Computed values

unsupported (011) nanosheet comprising 8 cationic layers of orthorhombic Pca21-ZrO₂, polarization along c, HF adsorbed on both sides, 3 per side per 38 Å² surface cell by r2SCAN+rVV10 (remark: not checked against measurements) -> cation interlayer relaxation Δd_1,2 vs. bulk (counted from the P+ surface) -6.6 %, cation interlayer relaxation Δd_2,3 vs. bulk (counted from the P+ surface) 2.3 %, cation interlayer relaxation Δd_3,4 vs. bulk (counted from the P+ surface) 0.6 %, cation interlayer relaxation Δd_4,5 vs. bulk (counted from the P+ surface) 1.5 %, cation interlayer relaxation Δd_5,6 vs. bulk (counted from the P+ surface) -0.3 %, cation interlayer relaxation Δd_6,7 vs. bulk (counted from the P+ surface) 0.9 %
free-standing (1̄01) slab of monoclinic (P21/c) HfO₂ with 3 cation layers, before adsorption by r2SCAN+rVV10 (remark: this method missed its lab check; the film left that phase as it relaxed, and what it became depends on the search) -> (d_1,2 − d_bulk)/d_bulk for cation planes numbered from the surface (mean over both sides of the slab) -15.4 %
a free-standing (001) film of 2 cation layers cut from monoclinic (P21/c) Hf0.5Zr0.5O2, Hf and Zr in alternate planes, with 2 × (O replaced by 2 F) on each face per 27 Å² cell by r2SCAN+rVV10 (remark: not checked against measurements) -> (d_1,2 − d_bulk)/d_bulk for cation planes numbered from the face with higher E_vac 1.4 %